First-principles data

Crystal & System & Theory & Remark & Result \\
\hline
bare Si(100), with buckled dimers (p(2×2)) & reaction MgCp2 → Mg(C5H5)* + C5H5* (dissociative adsorption), 1.18 nm² cell & RPBE//r²SCAN+rVV10 & not checked against measurements & E$_{ads}$ of the unreacted molecule (negative = bound) 0.08 eV; energy of reaction, from isolated reactants to product -0.27 eV; reaction energy relative to the separated reactants, product at the best site found -0.69 eV \\
a-SiO$_{2}$ surface with OH coverage of 4.1 nm⁻² & etch step (*O)2SiF2 + CHF3(g) → (*O)SiF3 + *OCHF2 (CHF3 breaking the Si-O back bond; once the site has reacted with 1 HF), at the Si atom initially bonded to two F (1.57, 1.58 Å) and two O (1.60, 1.61 Å), 1.61 Å bond cleaved, 1.45 nm² surface cell & r²SCAN+rVV10 & not checked against measurements; one patch of a glass that a learned potential made; one site of one small amorphous model; the surface is metastable, as it has a lower form & adsorption energy ΔE$_{ads}$ of the unreacted species (more negative = more strongly bound) -0.41 eV; ΔE$_{rxn}$ from isolated reactants to product -0.43 eV; reaction energy at the most favourable site found (product relative to separated reactants) -0.62 eV \\